Computed values

formula & system & method & remark & result \\
\hline
In-Ga-Zn oxide (amorphous, 1:1:4 metal atomic ratio) & O atom (bonded to 4 Zn; 3.53 Å from the defect) at an O vacancy (charge +2; the missing O was bonded to 4 Zn; nearest metals Zn at 1.9 Å, Zn at 2.0 Å, Zn at 2.2 Å, Zn at 2.5 Å and Zn at 3.4 Å) & HSE06 on r2SCAN geometries & such values missed their lab check; a learned potential made the glass; includes a lasting rearrangement of the glass & C_Q (e²qQ/h) of ¹⁷O 2.67 MHz \\
a-Ga-Zn-O (cation ratio Ga:Zn = 1:1) & O atom (bonded to 1 Ga and 3 Zn; 2.58 Å from the defect) at interstitial H (charge -1; as a hydroxyl; nearest metals Zn at 2.4 Å, Zn at 2.5 Å, Ga at 2.6 Å, Ga at 2.8 Å and Zn at 3.0 Å) & HSE06 on r2SCAN geometries & such values missed their lab check; a learned potential made the glass; metals trap two of the electrons; includes a lasting rearrangement of the glass; the sign means little, as η is near 1 & C_Q (e²qQ/h) of ¹⁷O -3.71 MHz \\
amorphous InGaZnO₄ generated with a cooling rate of 3 K/ps & O atom (bonded to 1 In, 1 Ga and 1 Zn; 2.64 Å from the defect) at interstitial H (charge -1; as a hydroxyl; nearest metals Ga at 2.4 Å, Ga at 2.4 Å, Zn at 2.6 Å, Ga at 3.2 Å and Ga at 3.3 Å) & LAK on r2SCAN geometries & such values missed their lab check; a learned potential made the glass; it may ionize in a larger cell; metals trap two of the electrons, and in HSE06 such forms are almost never as stable as charge +1 & C_Q (e²qQ/h) of ¹⁷O 4.93 MHz \\
In-Ga-Zn oxide (amorphous, 2:3:1 metal atomic ratio) & O atom (bonded to 1 In, 2 Ga and 1 Zn at 1.84 to 2.29 Å), pristine, quenched model 8 & LAK on r2SCAN geometries & such values missed their lab check; a learned potential made the glass & C_Q (e²qQ/h) of ¹⁷O 3.14 MHz \\
In-Ga-Zn oxide (amorphous, 3:1:1 metal atomic ratio) & O atom (bonded to 4 In at 2.14 to 2.41 Å), pristine, quenched model 6 & r2SCAN with semicore states & such values missed their lab check; a learned potential made the glass & C_Q (e²qQ/h) of ¹⁷O 3.43 MHz \\
amorphous In-Ga-Zn oxide (In:Ga:Zn = 2:1:3) & O atom (bonded to 1 In and 3 Zn; 3.36 Å from the defect) at an O vacancy (charge +2; the missing O was bonded to 3 In and 1 Zn; nearest metals In at 2.3 Å, In at 2.3 Å, In at 2.4 Å, Zn at 2.8 Å and Zn at 3.3 Å) & LAK on r2SCAN geometries & such values missed their lab check; a learned potential made the glass & C_Q (e²qQ/h) of ¹⁷O -1.67 MHz \\
amorphous In-Zn oxide (In:Zn = 5:1) & O atom (bonded to 3 In; to 4 In without the defect; 1.87 Å from the defect) at interstitial H (charge +1; as a hydroxyl; nearest metals In at 2.6 Å, In at 2.7 Å, In at 2.7 Å, In at 2.8 Å and In at 2.8 Å) & r2SCAN & such values missed their lab check; a learned potential made the glass & C_Q (e²qQ/h) of ¹⁷O 4.09 MHz; asymmetry η_Q of the quadrupole coupling tensor 0.70 \\
amorphous In-Ga-Zn oxide (In:Ga:Zn = 1:3:6) & O atom (bonded to 4 Zn; 3.78 Å from the defect) at an O vacancy with one H 4.0 Å away (charge -1; as H on metal; the missing O was bonded to 2 Ga and 2 Zn; the metals nearest to the vacant site are Ga at 1.3 Å, Zn at 1.8 Å, Zn at 2.0 Å, Zn at 3.1 Å and Ga at 3.6 Å) & HSE06 on r2SCAN geometries & such values missed their lab check; a learned potential made the glass; metals trap two of the electrons, and in HSE06 such forms are almost never as stable as charge +1; includes a lasting rearrangement of the glass & C_Q (e²qQ/h) of ¹⁷O 1.91 MHz \\
a-Ga-Zn-O (cation ratio Ga:Zn = 5:1) & O atom (bonded to 2 Ga and 1 Zn; 3.94 Å from the defect) at an O vacancy (charge 0; the missing O was bonded to 3 Ga and 1 Zn; nearest metals Ga at 1.4 Å, Ga at 1.8 Å, Zn at 2.6 Å, Ga at 2.8 Å and Ga at 3.5 Å) & LAK on r2SCAN geometries & such values missed their lab check; a learned potential made the glass; includes a lasting rearrangement of the glass & C_Q (e²qQ/h) of ¹⁷O -4.85 MHz \\
a-In-Ga-O (cation ratio In:Ga = 2:1) & O atom (bonded to 3 In and 1 Ga at 1.90 to 2.47 Å), pristine, quenched model 4 & r2SCAN with semicore states & such values missed their lab check; a learned potential made the glass & C_Q (e²qQ/h) of ¹⁷O 2.60 MHz \\
amorphous In-Zn oxide (In:Zn = 2:1) & O atom (bonded to 3 In and 1 Zn; 2.85 Å from the defect) at interstitial H (charge -1; as a hydroxyl; nearest metals In at 2.4 Å, In at 2.5 Å, Zn at 2.6 Å, In at 2.7 Å and In at 2.8 Å) & HSE06 on r2SCAN geometries & such values missed their lab check; a learned potential made the glass; it may ionize in a larger cell; metals trap two of the electrons, and in HSE06 such forms are almost never as stable as charge +1; includes a lasting rearrangement of the glass & C_Q (e²qQ/h) of ¹⁷O -2.74 MHz \\
a-In-Ga-O (cation ratio In:Ga = 1:2) & O atom (bonded to 2 In and 1 Ga; 2.78 Å from the defect) at an O vacancy holding one H (charge -1; as H on metal; the missing O was bonded to 2 In and 1 Ga; nearest metals In at 1.6 Å, Ga at 1.8 Å, In at 2.5 Å, Ga at 3.1 Å and Ga at 3.3 Å) & LAK on r2SCAN geometries & such values missed their lab check; a learned potential made the glass; metals trap two of the electrons, and in HSE06 such forms are almost never as stable as charge +1 & C_Q (e²qQ/h) of ¹⁷O 4.16 MHz \\
In-Ga-Zn oxide (amorphous, 1:4:1 metal atomic ratio) & O atom (bonded to 2 Ga and 1 Zn; 3.58 Å from the defect) at an O vacancy holding two H (charge 0; as two H on metals; the missing O was bonded to 3 Ga and 1 Zn; nearest metals Ga at 1.7 Å, Ga at 2.0 Å, Ga at 2.4 Å, Zn at 2.7 Å and Ga at 3.5 Å) & HSE06 on r2SCAN geometries & such values missed their lab check; a learned potential made the glass & C_Q (e²qQ/h) of ¹⁷O -4.63 MHz \\
a-In-Ga-O (cation ratio In:Ga = 1:5) & O atom (bonded to 1 In and 2 Ga; 2.32 Å from the defect) at an O vacancy holding one H (charge +1; as H on metal; the missing O was bonded to 3 Ga; nearest metals Ga at 1.7 Å, Ga at 2.1 Å, Ga at 2.2 Å, Ga at 3.4 Å and Ga at 3.6 Å) & LAK on r2SCAN geometries & such values missed their lab check; a learned potential made the glass; the structure isn't a minimum in HSE06 & C_Q (e²qQ/h) of ¹⁷O 5.48 MHz \\
In-Ga-Zn oxide (amorphous, 3:2:1 metal atomic ratio) & O atom (bonded to 1 In, 1 Ga and 2 Zn; to 1 Ga and 2 Zn without the defect; 3.06 Å from the defect) at an O vacancy holding one H (charge +1; as H on metal; the missing O was bonded to 1 In, 1 Ga and 2 Zn; nearest metals Ga at 1.9 Å, Zn at 2.3 Å, In at 2.5 Å, Zn at 2.6 Å and Ga at 3.2 Å) & HSE06 on r2SCAN geometries & such values missed their lab check; a learned potential made the glass; includes a lasting rearrangement of the glass & C_Q (e²qQ/h) of ¹⁷O 3.90 MHz \\
a-In-Ga-O (cation ratio In:Ga = 3:1) & O atom (bonded to 3 In and 1 Ga; 2.66 Å from the defect) at an O vacancy holding two H (charge 0; as two H on metals; the missing O was bonded to 4 In; nearest metals In at 2.2 Å, In at 2.2 Å, In at 2.2 Å, In at 2.4 Å and In at 3.7 Å) & r2SCAN & such values missed their lab check; a learned potential made the glass & C_Q (e²qQ/h) of ¹⁷O 2.64 MHz; asymmetry η_Q of the quadrupole coupling tensor 0.41 \\